First-principles data

Formula & Space group & Theory & Elastic tensor component C44 [GPa] & Poisson's ratio (Voigt–Reuss–Hill average) & Aggregate compressional wave velocity VP [km/s] & Aggregate shear-wave velocity VS [km/s] & Debye characteristic temperature from elastic data [K] \\
\hline
tetragonal molybdenum vanadium nitride (MoV2N) & No. 129 & PET-OMat-S (machine-learned potential) & 54.37 & 0.336 & 6.897 & 3.432 & 504.6 \\